{"compound": "adsorbed I atom on the Si-terminated (112) surface of tetragonal WSi2 carrying 4.0 preadsorbed N(CH3)2 per nm²", "system": "supercell area of 1.24 nm²", "method": "rev-vdW-DF2", "minimum adsorbate–surface I–Si distance [Å]": 2.60}